Simulation summary

transition-state theory on r2SCAN+rVV10 (no better than guessing on published processes) run on clean tungsten (110) versus OH-terminated amorphous SiO2 (4.1 OH/nm²), initial uptake of MoOCl4 after the inhibitor (dimethylamino)trimethylsilane (100 Pa; a layer with a one-molecule gap in each cell wherever it stays), gas-phase precursor at a pressure of 10 Pa (remark: this method missed its lab check on sticking probabilities; first steps on ideal surfaces, not a film's selectivity; one patch of a glass that a learned potential made; the slab has a lower form; this approach missed its lab check on selectivity; uptake on W(110) may be too high) finished: log10 uptake rate on W(110) minus log10 uptake rate on SiO2 at 250 °C = 7.3